Task: estimate the r2SCAN result for Ga3Hf (I4/mmm).
Answer: bulk modulus 111 GPa